Simulation summary

With r2SCAN, we obtain for tetragonal silver mercury aluminum sulfide AgHg2AlS4 [I-42m] a mean phonon frequency (Ag) of 66 cm-1, a mean phonon frequency (Hg) of 54 cm-1, a mean phonon frequency (Al) of 322 cm-1 and a mean phonon frequency (S) of 248 cm-1.